Task: estimate the BEEF-vdW on rev-vdW-DF2 geometries result for an ordered monolayer of the alkene C4H8 (Si-H* + R-CH=CH2 → Si-CH2CH2R*, R = ethyl) on Si(111), with one H on each top Si atom (5.21 molecules per nm², 2 per cell) (remark: not checked against measurements).
Answer: SAM formation energy per molecule vs the unfunctionalized surface and gas-phase precursor (negative if exothermic) -0.91 eV

Task: estimate the BEEF-vdW on rev-vdW-DF2 geometries result for an ordered monolayer of the phosphonic acid C8H19O3P (R-PO(OH)2 → RPO3H* + H*, R = octyl, H* on a surface anion) on pristine m-HfO2(001) (molecular coverage 2.53 nm⁻², 2 per periodic cell) (remark: not checked against measurements; protons moved, so the layer isn't quite the equation's product; includes a rearrangement of the surface).
Answer: SAM formation energy per molecule vs the unfunctionalized surface and gas-phase precursor (negative if exothermic) -3.29 eV

Task: estimate the rev-vdW-DF2 result for an ordered monolayer of the thiol C12H10S (R-SH → RS* + H*, R = biphenyl-4-yl, H* on a surface anion) on bare Cu2O(111) (4.84 molecules per nm², 3 per cell) (remark: not checked against measurements; a non-stoichiometric surface may be more stable; the molecules pull a cation off the surface, and may etch it).
Answer: SAM formation energy per molecule vs the unfunctionalized surface and gas-phase precursor (negative if exothermic) -2.16 eV and grafting energy per unit area from the vapour onto the ungrafted surface (negative = favourable) -10.4 eV/nm²

Q: What does r2SCAN+rVV10 on rev-vdW-DF2 geometries give for an ordered monolayer of the phosphonic acid C10H6F17O3P (R-PO(OH)2 → RPO3H* + ½ H2, R = 1H,1H,2H,2H-perfluorodecyl) on clean Cu(100) single-crystal surface (molecular coverage 2.63 nm⁻², 1 per periodic cell) (remark: not checked against measurements)?
A: The SAM formation energy per molecule vs the unfunctionalized surface and gas-phase precursor (negative if exothermic) is -2.69 eV and the surface work function prior to functionalisation is 4.66 eV.

Q: What does rev-vdW-DF2 give for an ordered monolayer of the carboxylic acid C13H10O2 (R-COOH → RCOO* + ½ H2, R = biphenyl-4-yl) on clean TiN(100) (molecular coverage 4.48 nm⁻², 2 per periodic cell) (remark: not checked against measurements)?
A: The SAM formation energy per molecule vs the unfunctionalized surface and gas-phase precursor (negative if exothermic) is -2.95 eV, the grafting energy per unit area from the vapour onto the ungrafted surface (negative = favourable) is -13.2 eV/nm² and the surface work function prior to functionalisation is 3.19 eV.

Task: estimate the optB88-vdW on rev-vdW-DF2 geometries result for an ordered monolayer of the carboxylic acid C11H5F17O2 (R-COOH → RCOO* + ½ H2, R = 1H,1H,2H,2H-perfluorodecyl) on bare Ru(0001) (2.65 molecules per nm², 1 per cell) (remark: not checked against measurements).
Answer: SAM formation energy per molecule vs the unfunctionalized surface and gas-phase precursor (negative if exothermic) -2.50 eV

Q: What does BEEF-vdW on rev-vdW-DF2 geometries give for an ordered monolayer of the alkyne C6H10 (R-C≡CH → RCC* + ½ H2, R = butyl) on clean W(110) single-crystal surface (molecular coverage 3.54 nm⁻², 1 per periodic cell) (remark: not checked against measurements)?
A: The SAM formation energy per molecule vs the unfunctionalized surface and gas-phase precursor (negative if exothermic) is -3.64 eV and the surface work function prior to functionalisation is 5.05 eV.

Task: estimate the rev-vdW-DF2 result for an ordered monolayer of the thiol C11H24S (R-SH → RS* + H*, R = undecyl, H* on a surface anion) on pristine m-WO3(001) (molecular coverage 3.69 nm⁻², 2 per periodic cell) (remark: not checked against measurements; protons moved, so the layer isn't quite the equation's product).
Answer: SAM formation energy per molecule vs the unfunctionalized surface and gas-phase precursor (negative if exothermic) -1.77 eV and grafting energy per unit area from the vapour onto the ungrafted surface (negative = favourable) -6.5 eV/nm²